First-principles data

When Ni on C's site in C (Fd-3m) (charge -1, spin 3/2, about Td symmetry, nucleus: C with 4 C at 1.50 to 1.55 Å, 2.56 Å from the atom with the most spin, mean of 12 alike) is calculated with DFT-HSE06, the smallest-magnitude principal component of the carbon-13 HFC tensor is 0.12 MHz, the intermediate-magnitude principal value of the ¹³C hyperfine tensor is -2.14 MHz, the largest-magnitude principal component of the carbon-13 HFC tensor is -2.72 MHz and the core-polarization correction to the ¹³C Fermi-contact hyperfine coupling is 0.21 MHz. We ran DFT-HSE06 on the Pt interstitial in 4H-SiC (4H polytype, charge -1, spin 1/2, about C1 symmetry, nucleus: C with 3 Si at 1.79 to 1.91 Å and 1 Pt at 2.02 Å, 2.39 Å from the atom with the most spin) and found that its smallest-magnitude principal component of the carbon-13 HFC tensor is 18.9 MHz, its intermediate-magnitude principal value of the ¹³C hyperfine tensor is 19.5 MHz, its largest-magnitude principal component of the carbon-13 HFC tensor is 44.8 MHz and its core-polarization correction to the ¹³C Fermi-contact hyperfine coupling is -9.18 MHz.